low-density non-crystalline InGaZnO4 (mass density 4.75 g/cm³), O atom (bonded to 1 In, 1 Ga and 2 Zn; to 1 In, 1 Ga and 1 Zn without the defect; 3.05 Å from the defect) at an O vacancy (charge +2; the missing O was bonded to 2 In and 1 Ga; nearest metals Ga at 2.0 Å, In at 2.4 Å, Zn at 2.8 Å, Ga at 2.8 Å and In at 2.8 Å) by LAK on r2SCAN geometries (remark: such values missed their lab check; a learned potential made the glass; includes a lasting rearrangement of the glass) => ¹⁷O quadrupole coupling constant (C_Q) -2.44 MHz